First-principles data

Task: estimate the PET-MAD-S 1.6 (machine-learned potential) result for Nb₄MoWC₂N₄ in Cm.
Answer: formation energy -0.77 eV per atom

Q: What does r2SCAN+D3(BJ) give for ZrPtS₂Se₂ in P3m1?
A: The calculated smallest direct gap is 1.170 eV.

Q: What does MACE-MPA-0 (machine-learned potential) give for ZrAgAl in I4mm?
A: The formation energy is -0.27 eV per atom.

Task: estimate the vdW-DF2 result for Ca₂SF₂ in P-3m1 (+3% shear strain between [0001] and [1-100]).
Answer: calculated smallest direct gap 3.252 eV

Task: estimate the HSE06 result for Zr2Bi in I4/mmm (on the lattice of Ti2Bi) (remark: without LO-TO splitting).
Answer: highest zone-center phonon 270 cm⁻¹

Task: estimate the HSE06 result for Li₂CdSnSe₂Te₂ in C2.
Answer: volume 29.3 Å³ per atom

Q: What does r2SCAN+SOC give for Lu2SiGeS2 in P-4m2?
A: The density of states within about 0.4 eV of the Fermi level is 0.248 states/eV per atom and the energy of mixing from LuGeS and LuSiS in the P4/nmm structure is 4.208 meV/atom.

Task: estimate the LAK result for Ti2Pt2SnSi in P-4m2 (on the lattice of Ti2Pt2GeSi).
Answer: calculated smallest direct gap 1.123 eV

Task: estimate the LDA result for BeCdSn₂Sb₄ in I-42m.
Answer: calculated band gap 0.00 eV

Q: What does HSE06 give for Ta₂Au in Fmmm?
A: The volume is 17.6 Å³ per atom.

Q: What does SevenNet-l3i5 (machine-learned potential) give for Cu₂Co₂PtNi in P4/mmm (-0.5% biaxial strain in the (001) plane)?
A: The energy relative to the unstrained cell is 0.278 meV/atom and the mean in-plane stress, positive in tension is -0.731 GPa.

Task: estimate the PBEsol result for ZrTi₂AgN in P4/mmm.
Answer: volume 15.0 Å³ per atom

Q: What does r2SCAN+SOC give for Zr₆AuSn in Pm-3?
A: The density of states within about 0.4 eV of the Fermi level is 0.794 states/eV per atom.

Q: What does r²SCAN give for Nb₃Cu₂AuZn₆ in Cmmm?
A: The mean distance from Au to its 12 nearest neighbours is 2.711 Å.

Task: estimate the r2SCAN+D3(BJ) result for ScSbSe₃ in P2₁/m.
Answer: mean distance from Sc to its 6 nearest neighbours 2.728 Å

Task: estimate the r²SCAN result for Mg₂Pd in I4/mcm.
Answer: formation energy -0.53 eV per atom